Computed values

formula, space group, theory, result
InHg2, "I4/mmm, #139", DFT (PBE), density of states within about 0.2 eV of the Fermi level 0.348 states/eV per atom; mean Fermi velocity 12.94 10⁵ m/s
Au2Na4CTe, "Amm2, #38", PET-OMAD-S (machine-learned potential), lowest optical phonon at the zone centre (negative if imaginary) 19.19 cm⁻¹